First-principles data

Compound; Space group; System; Functional; Mean radial displacement of the defect's first coordination shell (positive outward) [Å]; Greatest distance moved by any host atom [Å]
Pb3Cd2S3Te2; Cm; neutral Pb-on-Cd antisite (next to 6 Te), 30-atom cell; DFT-PBEsol; 0.131; 0.140
TaZrC2; R-3m; neutral Vac_C, 28-atom cell; DFT-PBE; 0.088; 0.111